* bare GaAs(110) surface, surface Ga atom (bonded to 3 As, and to O of the adsorbate; 0.5 Å below the adsorbate-free surface's top heavy atom) beside intact adsorbed HCOOH, 0.74 nm⁻² coverage: r2SCAN ΔSCF on r2SCAN+rVV10 geometries (remark: its lab check passed, but had no case like this) Ga 2p3/2 binding energy shift relative to the substrate peak 0.22 eV, initial-state contribution to the Ga 2p3/2 core-level shift relative to the substrate peak -0.17 eV, screening component of the substrate-referenced gallium 2p3/2 binding-energy shift 0.39 eV
* bare GaN(10-10), Ga atom (in CH3Ga; bonded to C, and to 2 N and Ga of the surface) of reacted GaMe3 (split into CH3Ga (on Ga and N) and 2 × CH3 (on Ga)), coverage 1.01 per nm²: r2SCAN ΔSCF on r2SCAN+rVV10 geometries (remark: not checked against measurements; other products may be lower) ΔBE(Ga 2p3/2) relative to Ga bonded to 3 C in GaMe3(g) -0.04 eV, initial-state term of the Ga 2p3/2 BE shift, ref. Ga bonded to 3 C in gaseous GaMe3 1.67 eV, ΔE$_{FS}$, final-state Ga 2p3/2 shift relative to Ga with 3 C neighbors in free Ga(CH3)3 -1.71 eV
* adsorbate-free β-Ga$_2$O$_3$(010), surface Ga atom (bonded to 3 O, and to N of the adsorbate; 0.1 Å below the adsorbate-free surface's top heavy atom; one of 2 alike) beside intact adsorbed SiMe2(NMe2)2, 0.73 nm⁻² coverage: r2SCAN ΔSCF on r2SCAN+rVV10 geometries (remark: its lab check passed, but had no case like this; the surface is metastable, as it has a lower form; at best metastable, as a reacted form is lower) Ga 2p3/2 binding energy shift relative to the substrate peak 0.02 eV, initial-state contribution to the Ga 2p3/2 core-level shift relative to the substrate peak 0.16 eV, screening component of the substrate-referenced gallium 2p3/2 binding-energy shift -0.14 eV
* hydroxylated ($\bar{1}$11) surface of monoclinic HfO$_2$ with 2.3 terminal and 2.3 bridging OH groups per nm², Ga atom (in C2H6GaO; bonded to O and C, and to 2 O of the surface) of the adsorbed product of the step O-GaEt2* + H2O → O-GaEt(OH)* + C2H6 (earlier: GaEt3 binds at O-H and loses Et as C2H6), 0.76 nm⁻² coverage: PBEsol ΔSCF on r2SCAN+rVV10 geometries (remark: not checked against measurements; the product may have lower forms) gallium 2p3/2 core-level binding-energy shift relative to gas-phase TEG Ga bonded to 3 C -0.13 eV